cubic HfW2O8: calculated and measured properties

Bulk modulus. Measurements give 69 GPa (α, 298 K). Calculations give 100 GPa with DFT (PBEsol), 103 GPa with DFT (r2SCAN), 103 GPa with r2SCAN+U and 104 GPa with r2SCAN+rVV10.